Simulation summary

Within LDA on r²SCAN+rVV10 geometries, a vacuum-separated Hf$_{0.5}$Zr$_{0.5}$O$_{2}$ (100) slab containing 6 cation planes and constructed from the antipolar orthorhombic structure (space group Pbca) (indexed on a 10.0 × 5.2 × 5.1 Å cell, Hf and Zr in alternate planes, bare) (remark: not checked against measurements) is found to have a surface energy σ (mean of both faces) of 2.05 J m-2, an energy with respect to the bulk monoclinic (P21/c) phase of 592.8 meV per cation, a parent-crystal ΔE vs. bulk monoclinic (P21/c) of 26.8 meV per cation and an absolute value of the vacuum-level discontinuity across the film of 0.00 eV.
a vacuum-separated ZrO$_{2}$ (110) slab containing 8 cation planes and constructed from the non-centrosymmetric orthorhombic structure (space group Pca2_1) (polar axis c, with 1 HF taken up on each face per 37 Å² cell) was studied in HSE06 on r²SCAN+rVV10 geometries (remark: not checked against measurements), where its surface energy σ (mean of both faces, relative to the crystal and free HF at 0 K) equals 0.40 J m-2, its ΔE vs. bulk m-phase (P21/c) and free HF at 0 K equals 177.9 meV per cation, its parent-crystal ΔE vs. bulk monoclinic (P21/c) equals 62.7 meV per cation and its energy of adsorption on the initially bare film, per HF (negative when energetically favoured) equals -2.627 eV.
Within RPBE//rev-vdW-DF2, the (101) surface of ZrAl3 (I4/mmm) (outer planes as cut: Zr/Al/Al/Al at depths of 0.0/0.5/1.0/1.5 Å, axes: 4.0 × 4.0 × 17.3 Å) (remark: not checked against measurements) is found to have a surface energy σ (at mid-range chemical potentials) of 1.89 J m-2.
Within PBEsol on r²SCAN+rVV10 geometries, a vacuum-separated HfO$_{2}$ (001) slab containing 6 cation planes and constructed from the antipolar orthorhombic structure (space group Pbca) (indexed on a 10.0 × 5.2 × 5.0 Å cell, at +3% biaxial strain, bare) (remark: not checked against measurements) is found to have a surface energy σ (mean of both faces, relative to the equally strained crystal) of 1.69 J m-2, an energy relative to the unstrained bulk monoclinic (P21/c) phase of 612.4 meV per cation, a ΔE$_{bulk}$ of the parent crystal at the same strain vs. the strain-free m-phase (P21/c) of 127.9 meV per cation and an absolute value of the vacuum-level discontinuity across the film of 0.00 eV.
The (11-24) surface of hexagonal Co (P6$_{3}$/mmc, no. 194) (unreconstructed, vicinal to (0001)) was studied in RPBE on rescaled PBEsol geometries (remark: not checked against measurements), where its surface energy σ equals 2.31 J m-2. Measurements on Co (Fm-3m) find a mean surface energy of 2.282 J/m² (high temperature, near melting point).
The (102) surface of Rh2Si (Pnma) (outer planes as cut: Rh/Si/Si2/Si at depths of 0.0/0.2/0.4/0.6 Å, axes: 5.5 × 3.9 × 7.4 Å) was studied in RPBE//rev-vdW-DF2 (remark: not checked against measurements), where its surface energy σ (at mid-range chemical potentials) equals 1.80 J m-2.
Within r²SCAN+rVV10, a (001) slab in vacuum with 8 cation layers cleaved from bulk α-PbO$_{2}$-type GeO$_{2}$ (space group Pbcn) (indexed on a 4.3 × 5.3 × 4.8 Å cell, bare) (remark: not checked against measurements) is found to have a surface energy σ (mean of both faces) of 1.87 J m-2, a total energy referenced to the bulk rutile structure (space group P42/mnm) of 434.7 meV per cation, an excess energy of the underlying bulk polymorph over bulk rutile (P42/mnm) of 99.7 meV per cation and an absolute value of the vacuum-level discontinuity across the film of 0.00 eV.
a free-standing (100) film of 8 cation layers cut from rock salt (Fm-3m) ZnO (bare) was studied in LDA on r²SCAN+rVV10 geometries (remark: not checked against measurements), where its surface energy σ (mean of both faces) equals 0.97 J m-2, its total energy with respect to the bulk wurtzite structure (space group P63mc) equals 353.6 meV per cation, its energy of the crystal that it was cut from relative to the bulk wurtzite (P63mc) phase equals 216.6 meV per cation and its absolute value of the vacuum-level discontinuity across the film equals 0.00 eV.
The (100) surface of cubic CoSi (P2$_{1}$3, no. 198) (outer planes as cut: Co/Si/CoSi/Co at depths of 0.0/0.1/0.9/2.2 Å) was studied in RPBE//rev-vdW-DF2 (remark: not checked against measurements), where its surface energy σ equals 1.71 J m-2.
The (100) surface of tetragonal CuAl$_{2}$ (I4/mcm, no. 140) (outer planes as cut: Al2/Cu2/Al2/Al2 at depths of 0.0/1.0/1.9/3.0 Å, axes: 6.0 × 6.0 × 4.9 Å) was studied in rev-vdW-DF2 (remark: not checked against measurements), where its surface energy σ equals 1.46 J m-2.
Within HSE06 on r²SCAN+rVV10 geometries, a free-standing brookite TiO$_{2}$(100) slab with 6 cation layers (indexed on a 9.2 × 5.4 × 5.1 Å cell, with 1 HCl taken up on each face per 28 Å² cell) (remark: not checked against measurements) is found to have a surface energy σ (mean of both faces, relative to the crystal and free HCl at 0 K) of 0.37 J m-2 and an energy of adsorption on the initially bare film, per HCl (negative when energetically favoured) of -1.075 eV.
an unsupported w-AlN(0001) film (P6_3mc, 10 cation layers) (2×2 cell, with 1 × (N³⁻ added on the positive face and N³⁻ taken off on the negative face) per 33 Å² cell) was studied in r²SCAN+rVV10 (remark: not checked against measurements; unsure, as the film's gap is nearly or fully closed in r2SCAN+rVV10), where its surface energy σ (mean of both faces) equals 3.60 J m-2, its total energy with respect to the bulk wurtzite structure (space group P63mc) equals 374.6 meV per cation, its surface charge-pair formation energy E$_{f}$ with respect to the clean film (per pair, negative when favoured) equals -2.277 eV and its E$_{vac}$ at the face with positive polarisation charge referenced to E$_{vac}$ at the face with negative polarisation charge equals -0.28 eV.